Calculated properties

According to HSE06 ΔSCF on r²SCAN geometries, an In atom (with a share of the trapped electrons; neighbours O at 2.09, 2.13 and 2.17 Å; nearest metal Ga at 2.73 Å; 1.41 Å from the defect) at an O vacancy (charge 0; the missing O was bonded to 2 In and 1 Ga; nearest metals In at 1.4 Å, Ga at 1.7 Å, In at 2.2 Å, Ga at 3.7 Å and Ga at 3.7 Å) in amorphous InGaZnO4 (remark: not checked against measurements; a learned potential made the glass) has an E_B(In 3d) − ⟨E_B(In 3d, defect-free film)⟩ of -0.27 eV.
At the LAK ΔSCF on r²SCAN geometries level, an In atom (neighbours O at 2.04, 2.06, 2.06 and 2.06 Å; nearest metal Zn at 3.08 Å; 2.31 Å from the defect) at an O vacancy (charge +2; the missing O was bonded to 2 In and 2 Zn; nearest metals In at 2.2 Å, Zn at 2.2 Å, Zn at 2.2 Å, In at 2.3 Å and Zn at 3.6 Å) in amorphous In-Ga-Zn oxide (In:Ga:Zn = 5:1:6) (remark: not checked against measurements; a learned potential made the glass; includes a lasting rearrangement of the glass; without the cell's charged background, about 0.2 eV higher per unit of positive charge) shows an E_B(In 3d) − ⟨E_B(In 3d, defect-free film)⟩ of -0.01 eV.
At the HSE06 ΔSCF on r²SCAN geometries level, an In atom (neighbours O at 2.11, 2.16, 2.16, 2.33 and 2.37 Å; H at 1.81 Å; nearest metal Zn at 3.00 Å; 1.81 Å from the defect) at interstitial H (charge -1; as H on metal; nearest metals In at 1.8 Å, In at 2.0 Å, In at 3.0 Å, Ga at 3.0 Å and Zn at 3.2 Å) in amorphous oxide with a metal composition of In:Ga:Zn = 2:1:2 (remark: not checked against measurements; a learned potential made the glass; usually not the lowest form at this charge; without the cell's charged background, about 0.2 eV higher per unit of positive charge) shows an E_B(In 3d) − ⟨E_B(In 3d, defect-free film)⟩ of -0.20 eV.
According to r²SCAN ΔSCF, an In atom (with a share of the trapped electrons; neighbours O at 2.11, 2.22, 2.23 and 2.42 Å; nearest metal Zn at 2.56 Å; 2.94 Å from the defect) at an O vacancy holding one H (charge -1; as H on metal; the missing O was bonded to 2 In and 2 Zn; nearest metals Zn at 1.5 Å, Zn at 2.1 Å, In at 2.5 Å, In at 2.5 Å and In at 2.9 Å) in amorphous oxide with a metal composition of In:Ga:Zn = 2:1:1 (remark: not checked against measurements; a learned potential made the glass; it may ionize in a larger cell; metals trap two of the electrons, and in HSE06 such forms are almost never as stable as charge +1; includes a lasting rearrangement of the glass; without the cell's charged background, about 0.2 eV higher per unit of positive charge) has an E_B(In 3d) − ⟨E_B(In 3d, defect-free film)⟩ of -0.32 eV.
According to r²SCAN ΔSCF, an In atom (with a share of the trapped electrons; neighbours O at 2.12, 2.17, 2.23 and 2.30 Å; nearest metal In at 3.02 Å; 2.59 Å from the defect) at interstitial H (charge -1; as a hydroxyl; nearest metals In at 2.6 Å, In at 2.7 Å, In at 2.7 Å, In at 2.8 Å and In at 2.9 Å) in In2O3 in the amorphous phase (remark: not checked against measurements; a learned potential made the glass; it may ionize in a larger cell; metals trap two of the electrons, and in HSE06 such forms are almost never as stable as charge +1; without the cell's charged background, about 0.2 eV higher per unit of positive charge) has an E_B(In 3d) − ⟨E_B(In 3d, defect-free film)⟩ of -0.47 eV.
According to LAK ΔSCF on r²SCAN geometries, an In atom (neighbours O at 2.06, 2.08, 2.14, 2.18 and 2.28 Å; nearest metal In at 3.22 Å; 2.65 Å from the defect) at interstitial H (charge +1; as a hydroxyl; nearest metals Ga at 2.5 Å, Zn at 2.6 Å, In at 2.7 Å, In at 2.9 Å and In at 3.1 Å) in amorphous oxide with a metal composition of In:Ga:Zn = 3:1:1 (remark: not checked against measurements; a learned potential made the glass; without the cell's charged background, about 0.2 eV higher per unit of positive charge) has an E_B(In 3d) − ⟨E_B(In 3d, defect-free film)⟩ of 0.43 eV.
According to HSE06 ΔSCF on r²SCAN geometries, an In atom (neighbours O at 2.06, 2.09, 2.12, 2.15 and 2.39 Å; nearest metal In at 3.29 Å; 2.2 Å from the defect) at an O vacancy (charge +2; the missing O was bonded to 2 In and 1 Ga; nearest metals In at 2.2 Å, In at 2.2 Å, Ga at 2.3 Å, Ga at 3.5 Å and Ga at 3.5 Å) in amorphous InGaO_x (In/Ga = 1/1) (remark: not checked against measurements; a learned potential made the glass; without the cell's charged background, about 0.2 eV higher per unit of positive charge) has an E_B(In 3d) − ⟨E_B(In 3d, defect-free film)⟩ of 0.74 eV.
According to HSE06 ΔSCF on r²SCAN geometries, an In atom (with a share of the trapped electrons; neighbours O at 2.15, 2.19, 2.20 and 2.20 Å; nearest metal Ga at 2.57 Å; 2.91 Å from the defect) at interstitial H (charge -1; as a hydroxyl; nearest metals Ga at 2.3 Å, In at 2.7 Å, Ga at 2.9 Å, In at 2.9 Å and Ga at 2.9 Å) in amorphous oxide with a metal composition of In:Ga:Zn = 2:2:1 (remark: not checked against measurements; a learned potential made the glass; metals trap two of the electrons, and in HSE06 such forms are almost never as stable as charge +1; without the cell's charged background, about 0.2 eV higher per unit of positive charge) has an E_B(In 3d) − ⟨E_B(In 3d, defect-free film)⟩ of -0.41 eV.
At the LAK ΔSCF on r²SCAN geometries level, the metal atom (of those within 4 Å) whose 1s level changes most at an O vacancy (charge +2) in amorphous In-Ga-Zn oxide (In:Ga:Zn = 3:2:1) (remark: not checked against measurements; a learned potential made the glass; without the cell's charged background, about 0.2 eV higher per unit of positive charge) shows an In 3d core-level shift (CLS) averaged over 4 In sites and referenced to the mean In binding energy in the defect-free film of 0.41 eV, an In 3d XPS binding-energy shift from the element's average in the defect-free film (lowest of 4 sites occupied by In) of 0.21 eV and an In 3d core-level binding energy shift relative to the In average in the defect-free film (maximum over 4 sites where the atom is In) of 0.66 eV.
According to LAK ΔSCF on r²SCAN geometries, an In atom (with a share of the trapped electrons; neighbours O at 2.10, 2.17, 2.20, 2.22 and 2.28 Å; nearest metal In at 2.94 Å; 3.91 Å from the defect) at interstitial H (charge -1; as a hydroxyl; nearest metals In at 2.6 Å, Zn at 2.7 Å, In at 2.7 Å, In at 2.7 Å and Zn at 2.8 Å) in amorphous In-Zn oxide (In:Zn = 2:1) (remark: not checked against measurements; a learned potential made the glass; it may ionize in a larger cell; metals trap two of the electrons, and in HSE06 such forms are almost never as stable as charge +1; without the cell's charged background, about 0.2 eV higher per unit of positive charge) has an E_B(In 3d) − ⟨E_B(In 3d, defect-free film)⟩ of -0.62 eV.
According to LAK ΔSCF on r²SCAN geometries, an In atom (with a share of the trapped electrons; neighbours O at 2.11, 2.21, 2.31 and 2.52 Å; nearest metal Ga at 2.56 Å; 3.98 Å from the defect) at interstitial H (charge -1; as a hydroxyl; nearest metals Ga at 2.5 Å, In at 2.7 Å, Ga at 2.8 Å, In at 3.0 Å and Zn at 3.1 Å) in amorphous oxide with a metal composition of In:Ga:Zn = 1:1:2 (remark: not checked against measurements; a learned potential made the glass; the structure isn't a minimum in HSE06; metals trap two of the electrons, and in HSE06 such forms are almost never as stable as charge +1; includes a lasting rearrangement of the glass; without the cell's charged background, about 0.2 eV higher per unit of positive charge) has an E_B(In 3d) − ⟨E_B(In 3d, defect-free film)⟩ of 0.02 eV.
At the HSE06 ΔSCF on r²SCAN geometries level, an In atom (with a share of the trapped electrons; neighbours O at 2.20, 2.22, 2.23 and 2.25 Å; nearest metal In at 2.91 Å; 1.82 Å from the defect) at an O vacancy holding one H (charge -1; as H on metal; the missing O was bonded to 2 In, 1 Ga and 1 Zn; nearest metals In at 1.8 Å, In at 1.9 Å, In at 2.7 Å, In at 3.3 Å and Ga at 3.6 Å) in amorphous oxide with a metal composition of In:Ga:Zn = 5:1:3 (remark: not checked against measurements; a learned potential made the glass; it may ionize in a larger cell; metals trap two of the electrons, and in HSE06 such forms are almost never as stable as charge +1; without the cell's charged background, about 0.2 eV higher per unit of positive charge) shows an E_B(In 3d) − ⟨E_B(In 3d, defect-free film)⟩ of -0.36 eV.
At the LAK ΔSCF on r²SCAN geometries level, an In atom (with a share of the trapped electrons; neighbours O at 2.11, 2.23, 2.27 and 2.32 Å; nearest metal Zn at 2.53 Å; 2.53 Å from the defect) at interstitial H (charge -1; as a hydroxyl; nearest metals Zn at 2.3 Å, In at 2.5 Å, In at 2.6 Å, In at 2.6 Å and In at 2.8 Å) in amorphous oxide with a metal composition of In:Ga:Zn = 4:1:1 (remark: not checked against measurements; a learned potential made the glass; it may ionize in a larger cell; metals trap two of the electrons, and in HSE06 such forms are almost never as stable as charge +1; without the cell's charged background, about 0.2 eV higher per unit of positive charge) shows an E_B(In 3d) − ⟨E_B(In 3d, defect-free film)⟩ of -0.58 eV.
According to HSE06 ΔSCF on r²SCAN geometries, an In atom (neighbours O at 2.15, 2.17, 2.27, 2.28 and 2.31 Å; H at 1.80 Å; nearest metal In at 3.04 Å; 1.8 Å from the defect) at interstitial H (charge -1; as H on metal; nearest metals In at 1.8 Å, Zn at 2.3 Å, In at 2.8 Å, Zn at 3.0 Å and Zn at 3.1 Å) in amorphous oxide with a metal composition of In:Ga:Zn = 4:2:3 (remark: not checked against measurements; a learned potential made the glass; usually not the lowest form at this charge; without the cell's charged background, about 0.2 eV higher per unit of positive charge) has an E_B(In 3d) − ⟨E_B(In 3d, defect-free film)⟩ of -0.12 eV.